Simulation summary

crystal; case; functional; remark; E_opt(0 → +1) above EV of 4H-SiC [eV]; relaxation energy after the vertical transition from charge 0 to +1 [eV]; configuration coordinate displacement ΔQ for the +1/0 transition [amu^½ Å]
substitutional nitrogen on the carbon site in the vicinity of the polar-face 4H-SiC/SiO2 interface; site bound to 4 Si in 4H-SiC, 1.5 Å from interface 1, where its (0001) silicon face meets SiO2; HSE06; "one site in one model; this method missed its lab check; includes rebonding"; 1.49; 1.60; 5.7